DFT results

Al$_{3}$As$_{2}$P (#44) by r2SCAN meta-GGA → min. optical phonon freq. at Γ (imag. as negative) 104.2 cm⁻¹, ⟨ε$_{∞}$⟩ 7.913, average κ$_{L}$ at room temperature 55.30 W/mK, direction-averaged lattice contribution to the thermal conductivity at room temperature with every element isotopically pure 55.30 W/mK, long-wavelength index of refraction (isotropic average) 2.813